Calculated properties

| Formula | Symmetry | Functional | Result |
|---|---|---|---|
| C15H9ClO2 | P-1 | r2SCAN+rVV10 | volume 10.3 Å³ per atom |
| Ca3Mg2Al | Cmmm | DFT-r2SCAN | volume 29.1 Å³ per atom |
| TiRu5Ga4 | P4/mmm | DFT-r2SCAN | bulk modulus 226 GPa |
| Ba3IrZn | P21/m | r2SCAN+rVV10 | states at Fermi level with spin-orbit coupling 0.72 per eV per atom |
| Cs2ReClF5 | I4mm | DFT-r2SCAN | mean Bader charge (Cs) 0.93 e; mean Bader charge (Re) 2.39 e; mean Bader charge (Cl) -0.62 e; mean Bader charge (F) -0.72 e |
| CeRuS3 | Pnma | r2SCAN shifted to the HSE06 gap | refractive index at long wavelengths 4.31; electronic permittivity 18.6; refractive index at 589 nm 3.08; birefringence at long wavelengths 0.317; birefringence at 589 nm 0.514; onset of direct absorption at 1 per μm 1.15 eV |
| ScMg2Ir | Cmcm | DFT-r2SCAN | colour CIELAB (L*) 73; colour CIELAB (a*) 5; colour CIELAB (b*) -1; colour CIELAB (C*) 6 |
| La8Ge3PTe4 | R-3m | r2SCAN+rVV10 | colour CIELAB (L*) 63; colour CIELAB (a*) -1; colour CIELAB (b*) -4; colour CIELAB (C*) 4 |